Task: estimate the r²SCAN+rVV10 result for LiSc2NbO6 (space group R3) (remark: doubtful).
Answer: hole effective mass (harmonic mean over directions) 5.115 m₀

Q: What does TM give for TiTaZnC (space group R3m, no. 160)?
A: The D(E) averaged from about 0.2 eV below to about 0.2 eV above E<sub>F</sub> is 0.623 states/eV per atom and the Fermi-surface average of v<sub>F</sub> is 3.213 10⁵ m/s.

Q: What does LDA give for Ra<sub>3</sub>SrSe<sub>4</sub> (space group Cmmm, no. 65)?
A: The formation enthalpy is -1.9 eV atom⁻¹.

Task: estimate the r²SCAN result for SrCa<sub>3</sub>Cl<sub>8</sub> (space group Pm-3m, no. 221).
Answer: formation enthalpy -2.7 eV atom⁻¹

Task: estimate the r²SCAN result for RbGaC<sub>2</sub>O<sub>6</sub> (space group R-3, no. 148).
Answer: static dielectric constant κ 7

Q: What does Stillinger-Weber (force field) give for CdHg2Zn3Te6 (space group P3m1)?
A: The elastic constant C<sub>44</sub> is 15.22 GPa, the ν<sub>VRH</sub> is 0.330, the speed of sound (longitudinal, polycrystalline) is 3.326 km s⁻¹, the aggregate shear-wave velocity V<sub>S</sub> is 1.675 km s⁻¹ and the Debye temperature Θ<sub>D</sub> from the average sound velocity is 178.1 K.

Task: estimate the SevenNet-0 (machine-learned potential) result for SrAg<sub>2</sub>GaGe (space group I4mm, no. 107).
Answer: atomic volume 22 Å³/atom

Task: estimate the PBEsol result for BeZnPbSiAs<sub>4</sub> (space group I-4, no. 82).
Answer: formation enthalpy -0.1 eV atom⁻¹

Task: estimate the Tersoff (force field) result for Si5C (space group P3m1) (-1.6% biaxial strain in the (0001) plane).
Answer: E<sub>strain</sub> 6.307 meV atom⁻¹ and mean in-plane normal stress in the tension-positive convention -3.946 GPa

Task: estimate the r²SCAN result for RaAu2Cl6 (space group Immm) (remark: without LO-TO splitting).
Answer: top zone-centre optical mode 333 cm-1

Task: estimate the LDA result for BaHf2O6Sr (space group Imm2, orthorhombic).
Answer: atomic volume 14 Å³/atom

Task: estimate the AM05 result for Li2BaCaAs2 (space group P-3m1).
Answer: theoretical band gap 0.5 eV

Q: What does PBEsol give for Ga2AlBSb4 (space group R3m)?
A: The atomic volume is 26 Å³/atom.

Q: What does r²SCAN+SOC give for Ti<sub>6</sub>InBi (space group P-6m2, no. 187)?
A: The formation enthalpy is -0.2 eV atom⁻¹.

Q: What does PBEsol give for Y<sub>3</sub>AuZn<sub>2</sub> (space group P4/mmm, no. 123) (remark: without LO-TO splitting)?
A: The top zone-centre optical mode is 163 cm-1.

Q: What does r²SCAN give for InAl<sub>3</sub>P<sub>2</sub>Sb<sub>2</sub> (space group Cm, no. 8) ([010], [001] shear strain component = +2.25%) (remark: without LO-TO splitting)?
A: The top zone-centre optical mode is 390 cm-1.

Task: estimate the PET-MAD-S 1.6 (machine-learned potential) result for FrK3Cl4 (space group Cmmm).
Answer: minimum optical phonon frequency ω<sub>min</sub> at the Γ point (imaginary modes negative) 44.48 cm-1

Task: estimate the HSE06 result for SrMgPt<sub>2</sub>Si<sub>2</sub> (space group P-3m1, no. 164) (remark: without LO-TO splitting).
Answer: top zone-centre optical mode 340 cm-1

Q: What does HSE06 give for BaF6Sn (space group Cmme, orthorhombic)?
A: The theoretical E<sub>g</sub> (direct) is 6.914 eV.

Task: estimate the HSE06 result for BaZrCu (space group P4/nmm, no. 129).
Answer: K<sub>0</sub> 31 GPa

Task: estimate the PET-MAD-S 1.6 (machine-learned potential) result for Mg<sub>2</sub>ZnO<sub>3</sub> (space group P4<sub>2</sub>/mmc, no. 131).
Answer: atomic volume 14 Å³/atom

Task: estimate the HISS result for V<sub>2</sub>WIn (space group P4/mmm, no. 123).
Answer: isotropic shear modulus μ (Hill approximation) 97.67 GPa, VRH Young's modulus 244.3 GPa, elastic constant C<sub>11</sub> 262.0 GPa, elastic constant C<sub>12</sub> 122.6 GPa, elastic constant C<sub>13</sub> 111.3 GPa and elastic constant C<sub>33</sub> 257.4 GPa

Task: estimate the rigid-ion Morse (force field) result for Ti2SnO6 (space group P-31m).
Answer: atomic volume 11 Å³/atom

Task: estimate the r²SCAN result for YCuAs (space group P-6m2).
Answer: ρ(300 K) 43 μΩ-cm

Task: estimate the r²SCAN result for NaGaAs (space group C2/m) (+1.12% shear strain between [001] and [010]).
Answer: minimum optical phonon frequency ω<sub>min</sub> at the Γ point (imaginary modes negative) 84.68 cm-1

Q: What does BEEF-vdW give for TiMoReS<sub>6</sub> (space group Cm, no. 8) (pressurized to 3 GPa)?
A: The D(E) averaged from about 0.2 eV below to about 0.2 eV above E<sub>F</sub> is 0.204 states/eV per atom.

Q: What does rVV10 give for NiCuIn (space group Amm2, no. 38)?
A: The formation enthalpy is 0.0 eV atom⁻¹.

Task: estimate the optPBE-vdW result for MgPtPd<sub>2</sub> (space group P4/mmm, no. 123).
Answer: Debye temperature Θ<sub>D</sub> from the average sound velocity 275.4 K

Q: What does PBEsol give for KBiTi<sub>2</sub>O<sub>6</sub> (space group P4mm, no. 99) (remark: without LO-TO splitting)?
A: The top zone-centre optical mode is 760 cm-1.

Task: estimate the Stillinger-Weber (force field) result for CdHgSTe (space group Pmm2, no. 25) (remark: without LO-TO splitting).
Answer: top zone-centre optical mode 367 cm-1

Task: estimate the LDA result for CsRbBr<sub>2</sub>F<sub>2</sub> (space group I4mm, no. 107) (pressurized to 4 GPa).
Answer: theoretical E<sub>g</sub> (direct) 2.319 eV

Task: estimate the vdW-DF3-opt2 result for GaAl<sub>6</sub>Sb<sub>7</sub> (space group R3m, no. 160).
Answer: formation enthalpy -0.2 eV atom⁻¹